Simulation summary

GGA-PBEsol predicts that a (10-10) film of MgCu3Zn2 intermetallic (approx. thickness 11 Å, Ag instead of the outermost Cu) (remark: doubtful) has an electronic density of states near the Fermi level (within about 0.2 eV) of 0.389 states/eV per atom.